DFT results

We ran one-shot HSE06 on r²SCAN+rVV10 orbitals and geometries on a freestanding Hf₀.₅Zr₀.₅O₂ membrane with (001) faces and 6 cation layers, derived from the monoclinic P21/c polymorph (Hf and Zr on alternating planes, 2×1 lateral cell, bare faces, 2 Lu_Hf + 1 V_O in each 53 Å² cell, dopants in the outermost cation plane of the face that had the lower vacuum level prior to doping) (remark: the same calculation in r2SCAN+rVV10 missed its lab check) and found that its ΔE_seg(Lu) relative to the middle of the film, < 0 if favorable is -0.570 eV per Lu.